Simulation summary

With VASP (PBEsol, Makov-Payne), we obtain for three-coordinate F in the HfO2 layer of a HfO2 (3.2 nm)/SiO2 (1.22 nm) gate stack with an interface dipole of +0.2 V a binding energy of 0.000 eV, a log10 of the threshold drift in mV of -0.994, a log10 of the gate leakage in A/cm² of -3.77 and a log10 of the telegraph noise in µV of 2.28.